Computed values

* Ir(111) with one fcc-bound O atom per four top-layer Ir atoms (2×2 periodicity), surface Ir atom (bonded to O and 9 Ir, and to N of the adsorbate; 1.1 Å below the adsorbate-free surface's top heavy atom; one of 2 alike) beside intact adsorbed NH, coverage 0.98 per nm²: r2SCAN on r2SCAN+rVV10 geometries Q_Bader of Ir (ground state) 0.41 e, Bader charge of Ir with the core hole (hole charge included) 0.24 e